Calculated properties

r²SCAN+rVV10 gives C8H9FN6O [P-1] a density of states effective mass for electrons of 4.8 m0, an effective density of states for electrons at T = 300 K of 2.6e+20 per cm³, a CB1–CB2 separation of 0.01 eV, an effective mass of a hole (m*h) of 2.6 m0, a hole DOS mass mdh of 2.5 m0 and a VB effective density of states at 300 K of 1e+20 per cm³. r²SCAN predicts that CaReO4Cl·2H2O [Cmcm] has a density of states effective mass for electrons of 1.9 m0, an effective density of states for electrons at T = 300 K of 6.4e+19 per cm³, a CB1–CB2 separation of 0.11 eV, an effective mass of a hole (m*h) of 14 m0, a hole DOS mass mdh of 21 m0 and a VB effective density of states at 300 K of 2.4e+21 per cm³. r²SCAN predicts that CaMgSnF6 [P312] has a density of states effective mass for electrons of 0.85 m0, an effective density of states for electrons at T = 300 K of 2e+19 per cm³, a CB1–CB2 separation of 1.43 eV, an effective mass of a hole (m*h) of 1.9 m0, a hole DOS mass mdh of 3.1 m0 and a VB effective density of states at 300 K of 1.4e+20 per cm³. r²SCAN+U predicts that CeGaSn2Cl8 [P-1] has a density of states effective mass for electrons of 21 m0, an effective density of states for electrons at T = 300 K of 2.4e+21 per cm³, an energy separation to the next conduction band of the same spin of 0.00 eV, an energy of the opposite-spin conduction band minimum above the CBM of 0.76 eV, a hole DOS mass mdh of 21 m0 and a VB effective density of states at 300 K of 2.4e+21 per cm³.